reaction CH2ClI(g) → CH2Cl(g) + I(g)
functional: B2GP-PLYP-D3(BJ)//ωB97X-D3(BJ)
remark: not checked against measurements
bond dissociation energy at 0 K: 2.04 eV